Calculated properties

Formula; Symmetry; Case; Functional; Remark; Threshold defect concentration (lowering the lattice thermal conductivity at 300 K by 10%) [cm⁻³]; Threshold defect concentration (lowering the lattice thermal conductivity at 300 K by 50%) [cm⁻³]
4H-SiC; P63mc; interstitial Li, 4H polytype, charge +1, no free-carrier scattering, averaged over directions; r²SCAN + T-matrix and Boltzmann transport; "this method missed its lab check on dopants that give free carriers; the defect's scattering is probably a little low"; 4.5e+19; 9.6e+20